Q: What does DFT-PBE give for the (010) surface of Cd4SSe3 (Cm) (4.3 Å film)?
A: The calculated Eg is 2.15 eV.

Q: What does MACE-MPA-0 (machine-learned potential) give for rhombohedral LuYLa6O12 (No. 148)?
A: The formation energy from the elements is -3.65 eV per atom.